DFT results

Crystal & Space group & Theory & Magnetic moment [μB/atom] \\
\hline
Sc3SiTe2 & R-3m & DFT-r2SCAN & 0.00 \\